When Cu_Hf in monoclinic HfO2 (P21/c) (total spin moment of 1 μB in the 0 charge state and 2 μB in the -1 charge state, with a metastable structure in the 0 charge state) is calculated with HSE06 hybrid DFT (remark: the same atoms are lower as another defect; may be a broken-symmetry spin state; the spin is unsure; the host also self-traps holes; such energies were too low in their lab check), the vertical absorption energy for exciting a valence band electron to the defect at charge 0 is 1.82 eV.